DFT results

- NbSn2 [Fddd], uniaxial [001] strain of -1.2%: PBEsol longest Nb–neighbour distance in the first coordination sphere 2.940 Å, average lateral strain 0.310 %
- YNbO4 [P21], +1.5% uniaxial strain along [001]: PBEsol longest Nb–neighbour distance in the first coordination sphere 2.184 Å, average lateral strain -0.302 %
- Nb8C3N5 [Pmmm], +0.5% biaxial strain in the (001) plane: PBE longest Nb–neighbour distance in the first coordination sphere 2.279 Å, εzz (z normal to the (001) plane) -0.558 %
- LaLuTaNbO8 [P2], +2% equibiaxial strain in (010): r2SCAN longest Nb–neighbour distance in the first coordination sphere 1.976 Å, εzz (z normal to the (010) plane) -2.161 %
- NbMoSn2S8 [Pmm2], +1.5% biaxial strain in the (010) plane: PBE+D3(BJ) longest Nb–neighbour distance in the first coordination sphere 2.482 Å, εzz (z normal to the (010) plane) -0.950 %
- Hf3NbC2N2 [Cm], uniaxial [001] strain of -3%: PBE longest Nb–neighbour distance in the first coordination sphere 2.333 Å, average lateral strain 0.755 %
- Nb2MnSi6 [C222], +2% equibiaxial strain in (001): PBE longest Nb–neighbour distance in the first coordination sphere 2.779 Å, εzz (z normal to the (001) plane) -0.944 %
- La3NbO7 [Cmcm], -2.4% equibiaxial strain in (001): r2SCAN longest Nb–neighbour distance in the first coordination sphere 2.032 Å, εzz (z normal to the (001) plane) 1.769 %
- TaNb4N5 [C2/m], at 10 GPa: r2SCAN longest Nb–neighbour distance in the first coordination sphere 2.370 Å, relative change in volume ΔV/V0 -3.028 %
- NbWMoSi6 [Fmm2], +1.2% equibiaxial strain in (001): r2SCAN longest Nb–neighbour distance in the first coordination sphere 2.683 Å, εzz (z normal to the (001) plane) -0.379 %
- Ti2ZrNbGe2Si6 [C222], +1.6% equibiaxial strain in (010): PBEsol longest Nb–neighbour distance in the first coordination sphere 2.836 Å, εzz (z normal to the (010) plane) -0.564 %
- ScHf2Nb [Pmm2], -1% equibiaxial strain in (001): PBEsol longest Nb–neighbour distance in the first coordination sphere 3.167 Å, εzz (z normal to the (001) plane) 1.022 %
- Ba2FeNbO6 [Amm2], +0.8% equibiaxial strain in (001): PBE longest Nb–neighbour distance in the first coordination sphere 2.095 Å, εzz (z normal to the (001) plane) -0.439 %
- Nb4AsP3 [Pmm2], +1% biaxial strain in the (001) plane: r2SCAN longest Nb–neighbour distance in the first coordination sphere 2.623 Å, εzz (z normal to the (001) plane) -0.878 %
- TaNbN2 [Pm], +1% uniaxial strain along [100]: r2SCAN longest Nb–neighbour distance in the first coordination sphere 2.193 Å, average lateral strain -0.246 %
- TaNbSe5 [Cmcm], at 1 GPa: r2SCAN longest Nb–neighbour distance in the first coordination sphere 2.473 Å, relative change in volume ΔV/V0 -2.204 %